| Compound | Symmetry | Functional | Result |
|---|---|---|---|
| SnSi3 | Fmm2 | optB88-vdW | ΔH_f 0.21 eV/atom |
| HfWMoC3 | P3m1 | r2SCAN | average volume per atom 11.0 Å3/atom |